Calculated properties

MnAsSe (space group P21/c), (001) surface, 5.3 Å film | DFT-PBEsol | E_vac − EF: 4.69 eV